Computed values

Formula; Symmetry; System; Functional; Calculated Eg [eV]
Ni3Pt3Co; -; (010)-oriented film, approximately 7 Å thick, indexed in the ordered unit cell, with Pd on the outermost Pt sites; HSE06; 0.00
RbGa2F7; Cmmm; -; HSE06; 6.33
(100)-oriented MoW2Ta3 surface; #10; 11.2 Å thick film; PBEsol; 0.00
Cr2Hf2C3; C2/m; (001) surface, 4.8 Å film; HSE03; 0.00
(100)-oriented La7Sr surface; #71; 5.5 Å thick film; HSE06; 0.00
LaIrAl; Pnma; (010) surface, 8.5 Å film; HSE06; 0.00
BeSeO; #198; -; DD-r2SCANH; 2.69
Zr2HfS3Se3; #146; -; HISS+SOC; 1.53
(110)-oriented Zn2PdTi surface; #216; 10.8 Å thick film; LDA; 0.00
TiRh2Sn; Immm; -; HSE12; 0.00
GaRh2Ir4Mo; #123; -; HSE06; 0.00
(11-20)-oriented FeCuSb surface; #160; 4.1 Å thick film; HSE06; 0.00